Cd3HgSeTe3 (R3m, rhombohedral) by Stillinger-Weber (force field) => atomic volume 32.3 Å3/atom
B2NP (R3m), +3% biaxial strain in the (0001) plane, other dimensions held by SevenNet-0 (machine-learned potential) => elastic strain energy 30.15 meV per atom, average in-plane normal stress (+ tensile, − compressive) 16.73 GPa
TiPd4AlI2 (Imm2, orthorhombic), -1.2% equibiaxial strain in (001) by PBE+D3(BJ) => density of states N(E) averaged over approximately E_F ± 0.2 eV 0.760 states/eV per atom, elastic strain energy 1.699 meV per atom, average in-plane normal stress (+ tensile, − compressive) -0.986 GPa
YLuAl2O6 (P-3m1, trigonal), +1.6% equibiaxial strain in (0001) by GGA-PBE => calculated direct band gap 3.833 eV
In2Ga3AlP6 (Cm, monoclinic) by GFN1-xTB (tight binding) => compression modulus 72 GPa
PbSi4C4Sn (R3m, rhombohedral) by rev-vdW-DF2 => formation energy per atom -0.07 eV/atom
PbGePBr (Pmn2_1, orthorhombic), -1% equibiaxial strain in (010) by HSE06@PBE => calculated direct band gap 1.473 eV
Co3InSnS2 (R-3m, rhombohedral), -1.5% equibiaxial strain in (11-20) by GGA-PBE => atomic volume 15.5 Å3/atom
RuNbO4 (Cmmm, orthorhombic) by GGA-PBE => formation energy per atom -1.84 eV/atom
ScInAlN3 (I4mm), +2% uniaxial strain along [110] by GW (G₀W₀@PBE) => calculated VBM–CBM gap 2.01 eV
InGaPAs (P3m1, trigonal), -3% [0001] uniaxial strain by GGA-PBE => elastic strain energy 8.818 meV per atom, uniaxial normal stress (compression negative) -3.713 GPa
ordered PbS0.8Se0.2 (C2/m, monoclinic), +3% equibiaxial strain in (001) by GGA-PBE => atomic volume 28.6 Å3/atom
NaInS2 (Pna2_1, orthorhombic) by PBE+D3 => directionally averaged hole effective mass (harmonic mean) 0.764 m0
Li3PS4 (I-42m, tetragonal), +1% [110] uniaxial strain by GGA-PBEsol (remark: without LO-TO splitting) => highest phonon wavenumber at q = 0 (without LO–TO splitting) 528 1/cm
ordered Mg0.5Zn0.5O (P3m1, trigonal), -1.2% equibiaxial strain in (0001) by GGA-PBEsol => conduction-band effective mass 0.26 m0
Ti3Pb2S2 (R-3m) by SevenNet-0 (machine-learned potential) => formation energy per atom -0.67 eV/atom